Formula  Symmetry  System  Functional  Remark  Result
amorphous gallium-zinc oxide (1:2 Ga:Zn)  -  O atom (bonded to 1 Ga and 2 Zn; 3.27 Å from the defect) at an O vacancy holding one H (charge -1; as H on metal; the missing O was bonded to 4 Zn; nearest metals Zn at 1.7 Å, Zn at 2.0 Å, Zn at 2.3 Å, Zn at 2.7 Å and Zn at 3.3 Å)  HSE06 on r²SCAN geometries  such values missed their lab check; a learned potential made the glass; it may ionize in a larger cell; metals trap two of the electrons, and in HSE06 such forms are almost never as stable as charge +1; includes a lasting rearrangement of the glass  nuclear quadrupole coupling constant C_Q of ¹⁷O 5.53 MHz
hydrogen loss from adsorbed CH3CHCH3 (CH3CHCH3* → CH3CCH3* + H*) on the Ni/Si-terminated NiSi(010) slab with bulk axes b < a < c  -  -  optB88-vdW//rev-vdW-DF2  the same calculation in rev-vdW-DF2 missed its lab check  activation energy from the adsorbed reactant 1.16 eV
single Ti atom adsorbed at the B step edge (triangular microfacet) of Au(111)  -  -  PBEsol  the same calculation in r2SCAN+rVV10 missed its lab check on metal adatoms; the adatom is metastable, as it's lower once it enters or rearranges the surface  E_ads at the step foot (vs. free atom, negative = bound) -5.509 eV
amorphous InGaZnO4 of low density (4.75 g/cm³)  -  O atom (bonded to 1 In and 2 Ga; to 2 Ga and 1 Zn without the defect; 2.61 Å from the defect) at an O vacancy holding two H (charge 0; as two H on metals; the missing O was bonded to 2 In, 1 Ga and 1 Zn; nearest metals In at 2.0 Å, Ga at 2.3 Å, Zn at 2.6 Å, In at 2.6 Å and Zn at 3.5 Å)  LAK on r²SCAN geometries  such values missed their lab check; a learned potential made the glass; includes a lasting rearrangement of the glass  nuclear quadrupole coupling constant C_Q of ¹⁷O 4.86 MHz
TiAl (titanium aluminide)  P4/mmm  L1_0 structure, deformed only along the normal to (001), lattice in the plane held  RPBE  past the first instability in r2SCAN  true tensile stress at 42% strain 24.2 GPa
α-cristobalite SiO2(101) surface with 4.9 OCH3 groups per nm²  -  surface O atom (bonded to H and Si; donating an H bond to S; 1.3 Å below the adsorbate-free surface's top heavy atom) beside reacted EtSH (split into C3H8S (with CH3 from the slab, with no bond to the surface) and H (on O)), areal coverage of 0.61 per square nanometer  HSE06 ΔSCF on r²SCAN+rVV10 geometries  its lab check passed, but had no case like this; other products may be lower  O 1s binding energy (referenced to the vacuum level of the adsorbate-free surface, calibrated to one measured line) 536.50 eV; O 1s CLS relative to the substrate component -0.30 eV
TiN (titanium nitride)  Fm-3m  (331) slab, Ti-terminated (111) terraces with unreconstructed steps, PBEsol-preferred edge termination at μ halfway between the pure-element limits, least-coordinated atom Ti with 3 neighbours, N-rich by 0.67 atoms per period relative to bulk plus terraces  LDA on rescaled PBEsol geometries  not checked against measurements  E_surf (chemical potentials midway between the pure elements' limits) 3.52 J m⁻²
shorted metal-ferroelectric-metal structure of Pca2_1 Hf0.5Zr0.5O2(001) with Ti-terminated TiN(111) as top and bottom electrodes  -  8 cation planes thick, ordered alloy, rock-salt TiN strained to fit the film, abrupt single-domain model, polarization counted from cubic fluorite, with W in place of all the outermost cations and 1 O added for each outermost cation at its top interface, polarized toward the top interface  PBEsol with a finer k-mesh on r²SCAN+rVV10 geometries  the same calculation in HSE06 missed its lab check; sensitive to spin  n-type SBH (polarization away from the interface) 0.89 eV; n-type Schottky barrier with polarisation pointing towards the interface 2.03 eV; Φ_p (P pointing away from the interface) 3.21 eV; Schottky barrier for holes Φ_Bp (P toward the contact) 2.07 eV